DFT results

PBEsol gives sphalerite-type AlN with Er occupying 4.17% of the cation sublattice (no applied stress, one SQS realization with cell contents Al46Er2N48) (remark: not checked against measurements) an energy relative to the wurtzite phase of 50.9 meV per formula unit. HSE06 on r²SCAN+rVV10 geometries gives Al0.83Sc0.17N in the flat-layer P6_3/mmc-type hexagonal structure (planarity imposed), 16.7% of cation sites occupied by Y (no applied stress, one SQS realization with cell contents Al32Sc8Y8N48) (remark: not checked against measurements) an energy relative to the wurtzite phase of 143.8 meV per formula unit. LDA predicts that zinc blende Al0.67Sc0.33N with Lu on 4.17% of the cation sites (stress-free, one quasi-random Al30Sc16Lu2N48 cell) (remark: not checked against measurements) has an energy relative to the wurtzite phase of 121.5 meV per formula unit. r2SCAN predicts that sphalerite-type AlN with Zn and Ti occupying 12.5% and 12.5% of the cation sublattice, respectively (no applied stress, one SQS realization with cell contents Al36Zn6Ti6N48) (remark: not checked against measurements) has an energy relative to the wurtzite phase of 12.9 meV per formula unit.